DFT results

- Na2AgAsSe4 in I-4: MACE-MPA-0 (machine-learned potential) atomic volume 27 Å³/atom